Calculated properties

Compound & Space group & Functional & Result & experimental value \\
\hline
CuIn$_{5}$S$_{8}$ thiospinel & - & r2SCAN meta-GGA & density 4.81 g/cm³; energy above competing phases -7 meV/atom; cohesive energy 3.56 eV/atom & Cu0.5In2.5S4 (alloy, spinel, Fd-3m): density = 4.85 g/cm³ (X-ray density) \\
LaCu3S3 & R-3 & r2SCAN meta-GGA & density 5.37 g/cm³; energy above competing phases 38 meV/atom; cohesive energy 4.53 eV/atom & - \\
ScGa$_{7}$N$_{8}$ & No. 8 & r2SCAN meta-GGA & density 5.70 g/cm³; energy above competing phases 71 meV/atom; cohesive energy 4.66 eV/atom & - \\
K2NiF4-type Sr$_{2}$CrO$_{4}$ & - & r2SCAN meta-GGA & density 5.38 g/cm³; energy above competing phases -11 meV/atom; cohesive energy 5.43 eV/atom; states at Fermi level 0.22 per eV per atom & - \\
GeVO$_{4}$ & No. 109 & r2SCAN+U & density 5.43 g/cm³; energy above competing phases -1 meV/atom & - \\
MgGa$_{2}$SnAs$_{4}$ & No. 121 & r2SCAN+rVV10 & density 4.87 g/cm³; energy above competing phases 24 meV/atom; cohesive energy 3.35 eV/atom & - \\
SnNb$_{5}$Se$_{8}$ & No. 12 & r2SCAN meta-GGA & density 6.87 g/cm³; energy above competing phases 115 meV/atom; cohesive energy 4.83 eV/atom; states at Fermi level 0.37 per eV per atom & - \\
Co$_{5}$Al$_{4}$Ge & No. 166 & r2SCAN meta-GGA & density 6.89 g/cm³; energy above competing phases 15 meV/atom; cohesive energy 4.62 eV/atom; states at Fermi level 0.22 per eV per atom & - \\